Calculated properties

- CdGa4As4Se (R3m, no. 160): HSE06+D3 volume 23.0 Å³ per atom
- InSnBi (Pnma, no. 62): GGA-PBEsol shear modulus 7 GPa, Young's modulus 20 GPa
- olivine-type CaMgGeO4: r²SCAN+rVV10 volume 12.7 Å³ per atom
- (103) Mn2Al surface (I4/mmm, no. 139): r²SCAN work function 4.51 eV